Within DFT (r2SCAN), arsenic dioxide (space group P4_2/mnm) is found to have a density of 5.444 g/cm³, a mean distance to the nearest neighbour of 1.980 Å, a lattice constant a of 4.613 Å, a lattice constant c of 3.066 Å and a mean distance from the As site to its 6 nearest neighbours of 1.992 Å.
CoZnAsBr (space group R3m) was studied in DFT (PBEsol), where its density equals 5.927 g/cm³, its mean distance to the nearest neighbour equals 2.313 Å, its lattice constant a equals 3.503 Å, its lattice constant c equals 22.08 Å and its mean distance from the Co site to its 3 nearest neighbours equals 2.242 Å.